Crystal & Space group & System & Method & Result \\
\hline
rhombohedral Y3InN4 & R-3m & - & r2SCAN meta-GGA & ΔE_f -1.51 eV/atom \\
orthorhombic CuSeS & Pca2_1 & +3% biaxial strain in the (001) plane & PBEsol+D3(BJ) & density of states N(E) averaged over approximately E_F ± 0.4 eV 0.578 states/eV per atom \\
rhombohedral NdV16Ga12 & R3m & - & DFT (PBE) & lattice constant a 13.56 Å; unit cell dimension c 8.158 Å \\
tetragonal Ba4CaO5 & I4/mmm & - & DFT (PBE) & cell volume per atom 20.8 Å³ per atom \\